When the (110) surface of Zr2Ni2In (P4/mbm) (ending in half a plane of In over Zr) is calculated with DFT (r2SCAN), the direction-averaged surface stress (tensile positive) is 1.4 N/m.

We ran r²SCAN+rVV10 on a (01-120) slab of rhombohedral CdAl4Sb4S (R3m) (Al4Sb4 termination above CdS, from the bulk band edges) and found that its E_vac − E_CBM is 3.9 eV.